1. keatite (SiO2) in P43212: DFT-PBEsol (remark: doubtful) hole effective mass (harmonic mean over directions) 3.188 mₑ
2. Pb4GeTe5 in I4: GLLB-SC (remark: doubtful) hole effective mass (harmonic mean over directions) 0.224 mₑ
3. K4Li2AlGaP4 in I222, +1.5% biaxial (001) strain at constant perpendicular cell length: DFT-r2SCAN hole effective mass (harmonic mean over directions) 1.850 mₑ, ΔE vs. the undeformed cell 2.303 meV atom⁻¹, mean in-plane stress (negative in compression) 1.131 GPa
4. BaGe7P10 in P1: r2SCAN-L (remark: doubtful) hole effective mass (harmonic mean over directions) 0.731 mₑ
5. InAl5P2As4 in P3m1: PBEsol+SOC hole effective mass (harmonic mean over directions) 0.239 mₑ
6. SnPt2S3Se3 in P3m1, (0001) in-plane biaxial strain of -0.8%: r2SCAN+D3(BJ) hole effective mass (harmonic mean over directions) 1.497 mₑ, ΔE vs. the undeformed cell 1.601 meV atom⁻¹, mean in-plane stress (negative in compression) -1.516 GPa
7. TlSnSbBr6 in P312: DFT-PBEsol hole effective mass (harmonic mean over directions) 0.528 mₑ
8. dimorphite (As4S3) in Pnma, (001) in-plane biaxial strain of -0.5%: SCAN hole effective mass (harmonic mean over directions) 1.885 mₑ
9. Cs4CdIn2Cl12 in R-3m: rSCAN (remark: doubtful) hole effective mass (harmonic mean over directions) 1.819 mₑ
10. SrSn3Ti4O12 in Amm2, -1% [010] uniaxial strain: SG4 (remark: doubtful) hole effective mass (harmonic mean over directions) 0.841 mₑ
11. CTe2 in Pbcn: MS1 (remark: doubtful) hole effective mass (harmonic mean over directions) 0.400 mₑ
12. SrAg2GeS3Se in P21: PBEsol+D3 hole effective mass (harmonic mean over directions) 0.451 mₑ
13. C4H10Cl2N10Zn in C2/c, at 8 GPa: r2SCAN+rVV10 (remark: doubtful) hole effective mass (harmonic mean over directions) 6.279 mₑ
14. CdSiP2 chalcopyrite: OFR2 hole effective mass (harmonic mean over directions) 0.286 mₑ [expt.: hole mass 0.7 m_e (chalcopyrite)]
15. KLiTeBr4Cl2 in C2: MGGAC (remark: doubtful) hole effective mass (harmonic mean over directions) 3.335 mₑ
16. GeSc2Te4 in I-4: revTPSS hole effective mass (harmonic mean over directions) 0.688 mₑ
17. TiSiC2 in P63mc: DFT-r2SCAN hole effective mass (harmonic mean over directions) 0.714 mₑ
18. BTe in Fmm2, [010], [100] shear strain component = +2.25%: rev-vdW-DF2 (remark: doubtful) hole effective mass (harmonic mean over directions) 0.285 mₑ
19. Cd3ZnHg2O6 in C2/c: DFT-PBEsol (remark: doubtful) hole effective mass (harmonic mean over directions) 0.994 mₑ
20. K2BaIrO4 in I-4m2: AK13 (remark: doubtful) hole effective mass (harmonic mean over directions) 6.738 mₑ
21. Cd3STe2 in Imm2, in the Hg3STe2 lattice: DFT-r2SCAN hole effective mass (harmonic mean over directions) 0.231 mₑ
22. AsS2 in C2/m, -1% [010] uniaxial strain: r2SCAN+D3(BJ) hole effective mass (harmonic mean over directions) 0.409 mₑ, ΔE vs. the undeformed cell 0.634 meV atom⁻¹, uniaxial stress (tension positive) -0.832 GPa
23. Mg3Pb4S3Se4 in R3m: DFT-r2SCAN hole effective mass (harmonic mean over directions) 0.265 mₑ
24. NaFeAlH6 in P312, -1.5% biaxial strain in the (0001) plane: GLLB-SC (remark: doubtful) hole effective mass (harmonic mean over directions) 7.172 mₑ
25. Ag4CuCl5 in R3m: vdW-DF-C09 hole effective mass (harmonic mean over directions) 1.628 mₑ
26. Ag2ZnSiSe2Te2 in C2, -1% [100] uniaxial strain: DFT-r2SCAN (remark: doubtful) hole effective mass (harmonic mean over directions) 0.279 mₑ
27. Bi7SbSe12 in Pm: PBEsol+D3 hole effective mass (harmonic mean over directions) 1.307 mₑ
28. hcp Ar in P63/mmc, at 4 GPa: r2SCAN+D3(BJ) hole effective mass (harmonic mean over directions) 1.751 mₑ
29. SrS3 in Aea2, (001) in-plane biaxial strain of -2.4%: DFT-r2SCAN hole effective mass (harmonic mean over directions) 0.765 mₑ, ΔE vs. the undeformed cell 5.141 meV atom⁻¹, mean in-plane stress (negative in compression) -1.253 GPa
30. C18H8N4O2 in C2/m: SG4 hole effective mass (harmonic mean over directions) 1.903 mₑ
31. AuAlS2 in P42/m: WC (remark: doubtful: it relaxed to a cell whose proportions differ from the given one's by over 8%) hole effective mass (harmonic mean over directions) 0.646 mₑ, G_VRH 10.32 GPa, E_Hill 26.85 GPa, C11 29.08 GPa, C12 16.38 GPa
32. C4H10Se in P1, in the C4H10S lattice: optB88-vdW hole effective mass (harmonic mean over directions) 3.120 mₑ